First-principles data

compound  symmetry  case  theory  remark  result  measured
BaPt2Al2  No. 129  neutral interstitial Pt, 30 atoms per supercell  r²SCAN  -  DOS within ~0.4 eV of EF 0.480 states/eV per atom  -
FeCo7  P-6m2  -  LDA  -  DOS within ~0.4 eV of EF 1.317 states/eV per atom; spin polarization near the Fermi level -22.76 %; maximum local spin moment 2.100 μB  -
LuCr4Al8  No. 139  -  MS-PBEl  doubtful: the cells may be in different spin or electronic states, so their differences needn't come from the stated change  DOS within ~0.4 eV of EF 0.576 states/eV per atom; spin polarization near the Fermi level -5.41 %; maximum local spin moment 0.914 μB  -
Zr2AgS4  No. 141  -  optB86b-vdW  -  DOS within ~0.4 eV of EF 0.406 states/eV per atom  -
L12 Ni3Fe  -  -  vdW-DF-cx  -  DOS within ~0.4 eV of EF 0.872 states/eV per atom; spin polarization near the Fermi level -58.60 %; maximum local spin moment 2.796 μB  ordered moment = 3.1 μB (single crystal, for Fe, 300 K, atomically ordered, neutron scattering)
Nb2Mo3  No. 166  neutral missing Mo atom (next to 4 Mo and 4 Nb), 35 atoms per supercell  GGA-PBEsol  -  DOS within ~0.4 eV of EF 0.687 states/eV per atom  -
Zr15TaAu4C8As4  No. 156  -  GGA-PBEsol  -  DOS within ~0.4 eV of EF 0.543 states/eV per atom  -
Y2Ir3Rh  R-3m  neutral Y-on-Rh antisite, 24-atom cell  r²SCAN  -  DOS within ~0.4 eV of EF 0.748 states/eV per atom  -
Cs2AgPbCl6  No. 139  neutral missing Pb atom, 40 atoms per supercell  r2SCAN+SOC  -  DOS within ~0.4 eV of EF 0.173 states/eV per atom  -
delta-Pd2Al3  -  substitutional Tl on the Al site (11-fold site), 1-in-27 replacement  r²SCAN  -  DOS within ~0.4 eV of EF 0.228 states/eV per atom  -
LaIrAl  No. 189  -  r2SCAN-L  -  DOS within ~0.4 eV of EF 0.695 states/eV per atom  -
TaCo7  Fm-3m  neutral Ta vacancy, 32-atom cell  GGA-PBEsol  -  DOS within ~0.4 eV of EF 1.218 states/eV per atom; spin polarization near the Fermi level -48.10 %; total magnetic moment per cell 37.9 μB; maximum local spin moment 1.749 μB  -
ordered Y4CSe1.5S0.5  No. 12  -  r²SCAN  -  DOS within ~0.4 eV of EF 0.515 states/eV per atom; mixing enthalpy with respect to Cmmm Y4CS2 and Cmmm Y4CSe2 3.241 meV per atom  -
ordered Sn0.5Ge0.2Si0.3  No. 44  -  HISS  -  DOS within ~0.4 eV of EF 0.034 states/eV per atom  -
Pt4S2Se3Te3  Pm  -  GGA-PBEsol  -  DOS within ~0.4 eV of EF 0.307 states/eV per atom  -
Pt4Cu2Al9  P-1  Li substituting for Cu, 1 in 4  r²SCAN  -  DOS within ~0.4 eV of EF 0.212 states/eV per atom  -
YPt6Ga  No. 123  substitutional Li on the Ga site, 1-in-4 replacement  HISS  -  DOS within ~0.4 eV of EF 0.511 states/eV per atom  -
Sr2AuZn3  No. 69  neutral missing Zn atom (site 1 of 2), 36 atoms per supercell  r²SCAN  -  DOS within ~0.4 eV of EF 0.587 states/eV per atom  -
Mo3Co3Al2  R32  Cu substituting for Al, 1 in 8  N12  -  DOS within ~0.4 eV of EF 0.937 states/eV per atom  -
Zr3Ga5  Cmcm  Ti substituting for Zr (9-fold site), 1 in 12  GGA-PBEsol  -  DOS within ~0.4 eV of EF 0.384 states/eV per atom  -
Sr2CaPt8Pd  No. 12  -  vdW-DF2  -  DOS within ~0.4 eV of EF 0.613 states/eV per atom  -
Ag4Al3  I4mm  Si substituting for Al (site 1 of 3), 1 in 15  r²SCAN  doubtful  DOS within ~0.4 eV of EF 0.314 states/eV per atom  -
MoPtNi6  No. 69  -  HSE06  -  DOS within ~0.4 eV of EF 0.594 states/eV per atom  -
Ir5Co9  No. 156  substitutional Ni on the Ir site (site 5 of 5), doped with 20% nickel  vdW-DF-C09  -  DOS within ~0.4 eV of EF 1.243 states/eV per atom; spin polarization near the Fermi level -14.04 %; total magnetic moment per cell 14.97 μB; maximum local spin moment 1.639 μB  -
TiFePt2  No. 123  substitutional Ni on the Fe site, 1-in-8 replacement  r2SCAN+rVV10  doubtful  DOS within ~0.4 eV of EF 0.447 states/eV per atom; spin polarization near the Fermi level -64.93 %; total magnetic moment per cell 13.05 μB; maximum local spin moment 2.835 μB  -
Zr4AgZn  No. 123  neutral missing Zr atom (13-fold site), 24 atoms per supercell  HSE06  -  DOS within ~0.4 eV of EF 0.599 states/eV per atom  -
CaAu10Ag2  No. 2  neutral Au on the Ag site, 26 atoms per supercell  SOGGA11  -  DOS within ~0.4 eV of EF 0.256 states/eV per atom  -
TiIrRhGa  No. 119  neutral missing Ga atom, 32 atoms per supercell  r2SCAN+SOC  -  DOS within ~0.4 eV of EF 0.340 states/eV per atom  -
ZrNbSe2Te2  No. 10  substitutional Cl on the Te site, 1-in-8 replacement  HSE06+D3(BJ)  -  DOS within ~0.4 eV of EF 0.264 states/eV per atom  -
ordered PtS0.8Se0.6Te0.6  No. 1  neutral missing Se atom (site 1 of 3), 30 atoms per supercell  HSE06+D3(BJ)  -  DOS within ~0.4 eV of EF 0.175 states/eV per atom  -
ordered ScRu2Ga0.5Al0.5  No. 123  -  r²SCAN  -  DOS within ~0.4 eV of EF 0.954 states/eV per atom  -
Cu2SnTe3  Cm  -  r²SCAN  -  DOS within ~0.4 eV of EF 0.173 states/eV per atom  -